With r2SCAN, we obtain for Mg at the Σ5 (210)[001] symmetric tilt grain boundary in fcc Cu (substituting for Cu 1.7 Å from the boundary plane, one solute atom per 0.86 nm²) (remark: this method missed its lab check) a segregation energy from a substitutional site in bulk Cu (negative if bound) of -0.48 eV.
With r2SCAN, we obtain for interfacial Zr in the Cu(111)/SiO2(0001) coincidence interface (crystalline SiO2, α-quartz structure, O-terminated) (solute at the most open of the Cu sites, 0.66 nm² of interface per solute, matching 4:1 surface unit cells, rotated 0°, SiO2 at 2.8% and 2.8% strain) (remark: not checked against measurements; an idealized interface, with no sites tried inside the SiO2; the solute relaxes over 1 Å off that site) a segregation energy from a substitutional site in bulk Cu (negative if bound) of -4.36 eV.
With r2SCAN, we obtain for magnesium at the coincidence-lattice interface between the (111) face of Cu and the (0001) face of Ti (substituting on the most compressed Cu site, one solute atom per 0.66 nm², matched at 4:3 surface cells, rotated by 30°, Ti strained by -0.6% and -0.6%) (remark: not checked against measurements; an idealized interface, with no sites tried inside the Ti) a segregation energy from a substitutional site in bulk Cu (negative if bound) of 0.00 eV.
With RPBE, we obtain for Ru at the coincidence interface of Cu(111) with N-terminated TiN(111) (one solute atom per 0.66 nm², matched at 4:3 surface cells, rotated by 30°, TiN strained by -2.4% and -2.4%) (remark: not checked against measurements; an idealized interface, with no sites tried inside the TiN; the two sides sheared, so it depends on the coverage) a segregation energy from a substitutional site in bulk Cu (negative if bound) (most stable site) of -0.35 eV.
Calculations on tantalum at the coincidence-lattice interface between the (111) face of Cu and the (0001) face of Ru (interfacial solute density of one atom per 0.72 nm², 13:12 surface cells in coincidence at 16.1°, ruthenium layer strained by -2.7% and -2.7%) with PBEsol (remark: not checked against measurements; an idealized interface, with no sites tried inside the Ru) yield a segregation energy from a substitutional site in bulk Cu (negative if bound) (most stable site) of -1.18 eV.
With r2SCAN, we obtain for interfacial Si in the Cu(111)/Ta-TaN(0001) coincidence interface (Ta-terminated TaN, WC structure type) (solute replacing Cu, d = 1.1 Å from the interface plane, solute density 1/0.66 nm⁻², coincidence cell 4:3, twist 30°, ε(TaN) = -0.6%, -0.6%) (remark: not checked against measurements; an idealized interface, with no sites tried inside the TaN) a segregation energy from a substitutional site in bulk Cu (negative if bound) of -0.58 eV.
Calculations on Pd at the coincidence interface of Cu(111) with bcc Ta(110) (one solute atom per 0.78 nm², matched at 14:10 surface cells, rotated by 10.2°, Ta strained by 3.1% and -2.7%) with RPBE (remark: not checked against measurements; an idealized interface, with no sites tried inside the Ta) yield a segregation energy from a substitutional site in bulk Cu (negative if bound) (most stable site) of -0.42 eV.
With r2SCAN, we obtain for ruthenium segregated at the Cu(111)∥N-terminated wz-AlN(000-1) coincidence interface (1 solute per 0.72 nm², 13:9 surface unit cell match, twist angle 13.9°, AlN strain -2.2% and -2.2%) (remark: not checked against measurements; an idealized interface, with no sites tried inside the AlN) a segregation energy from a substitutional site in bulk Cu (negative if bound) (most stable site) of -0.26 eV.